[PET-MAD-S 1.6 (machine-learned potential)] AgPd7 [C2/m]: formation energy from the elements = 0.0 eV atom⁻¹
[MACE-MPA-0 (machine-learned potential)] Mn₅Cr₃Co₄Ge₄ [No. 215]: formation energy from the elements = -0.2 eV atom⁻¹
[DFT (PBEsol)] CaMnRhP₂ [No. 119]: formation energy from the elements = -1.0 eV atom⁻¹
[rev-vdW-DF2] ordered Cd₀.₈₇₅Hg₀.₁₂₅O [No. 65]: formation energy from the elements = -1.1 eV atom⁻¹
[DFT (PBEsol)] Pd₂NiTe₄ [No. 12]: formation energy from the elements = -0.3 eV atom⁻¹
[DFT (PBEsol)] Ti3Sn2N5 [C2/m]: formation energy from the elements = -0.7 eV atom⁻¹
[PET-OMAD-S (machine-learned potential)] Pd₄Ag₂Au [No. 5]: formation energy from the elements = 0.0 eV atom⁻¹
[DFT (PBEsol)] LuPd₃Au [No. 8]: formation energy from the elements = -0.6 eV atom⁻¹
[r2SCAN+D3(BJ)] Hf₅Zn [No. 123]: formation energy from the elements = -0.1 eV atom⁻¹
[DFT (PBEsol)] corundum-type Ga₂O₃: formation energy from the elements = -1.9 eV atom⁻¹ [experiment: Ga2O3 (C2/m): formation enthalpy = -1080 kJ/mol, or -2.24 eV/atom (298 K)]
[HSE06 hybrid DFT] Ir₄Ni₂Pd₃ [No. 71]: formation energy from the elements = 0.2 eV atom⁻¹
[DFT (PBEsol)] ScNbB3 [Cmcm]: formation energy from the elements = -0.9 eV atom⁻¹
[BEEF-vdW] ZrNi₂Cu [No. 139] (remark: doubtful: it includes the strain energy of another functional's geometry): formation energy from the elements = -0.3 eV atom⁻¹
[r2SCAN meta-GGA] ordered Ga₀.₅Al₀.₅Sb [No. 31]: formation energy from the elements = -0.2 eV atom⁻¹
[DFT (PBEsol)] YRu₄As₁₀P₂ [No. 1]: formation energy from the elements = -0.5 eV atom⁻¹
[SOGGA] UBi₂O₆ [No. 164] (remark: doubtful: it includes the strain energy of another functional's geometry): formation energy from the elements = -2.1 eV atom⁻¹
[r2SCAN+D3(BJ)] Au4Ag3Sn2 [C2/m] (remark: doubtful: it includes the strain energy of another functional's geometry): formation energy from the elements = -0.1 eV atom⁻¹
[r2SCAN+rVV10] GeSi5 [P21/m]: formation energy from the elements = 0.0 eV atom⁻¹
[optB88-vdW] ZrTi₂V₂N₅ [No. 139] (remark: doubtful: it includes the strain energy of another functional's geometry): formation energy from the elements = -1.7 eV atom⁻¹
[r2SCAN+D3(BJ)] ordered In₀.₅Ga₀.₅Se [No. 156]: formation energy from the elements = -0.6 eV atom⁻¹
[SevenNet-l3i5 (machine-learned potential)] TaNi₂Al [No. 225]: formation energy from the elements = -0.5 eV atom⁻¹
[HSE06 hybrid DFT] La₃AlS₆ [No. 146]: formation energy from the elements = -2.0 eV atom⁻¹
[WC] K₃NbSe₂Te₂ [No. 42] (remark: doubtful: it includes the strain energy of another functional's geometry): formation energy from the elements = -1.0 eV atom⁻¹
[r2SCAN meta-GGA] V₄Co₃Os [No. 229]: formation energy from the elements = -0.2 eV atom⁻¹
[r2SCAN meta-GGA] WS₃ [No. 191]: formation energy from the elements = -0.1 eV atom⁻¹
[AM05] ordered Ba₀.₂₅Sr₀.₇₅O₂ [No. 25] (remark: doubtful: it includes the strain energy of another functional's geometry): formation energy from the elements = -1.8 eV atom⁻¹
[DFT-LDA] Ba₄SrAu [No. 11] (remark: doubtful: it includes the strain energy of another functional's geometry): formation energy from the elements = -0.1 eV atom⁻¹
[r2SCAN meta-GGA] Y₃Rh₂NiIn₃ [No. 189]: formation energy from the elements = -0.8 eV atom⁻¹
[BLYP] Ag3Te2 [P-421m] (remark: doubtful: it includes the strain energy of another functional's geometry): formation energy from the elements = 0.0 eV atom⁻¹
[PET-OMat-S (machine-learned potential)] MgZn₃C₄N₈ [No. 5]: formation energy from the elements = -0.3 eV atom⁻¹
[MACE-MPA-0+D3(BJ) (machine-learned potential)] Ca₄Al₃GaO₁₀ [No. 8]: formation energy from the elements = -3.1 eV atom⁻¹
[r2SCAN meta-GGA] SrCaRu2Pb4O12 [P-1]: formation energy from the elements = -1.6 eV atom⁻¹